- WTiNb₂O₈ (Cm, No. 8), -1.5% uniaxial strain along [001]: DFT-PBEsol calculated bandgap 0.0 eV
- Na3As-type trisodium antimonide: DFT-HSE06 calculated minimum direct energy gap 0.988 eV; vs experiment: band gap = 1.1 eV (hexagonal, n-type photocathode)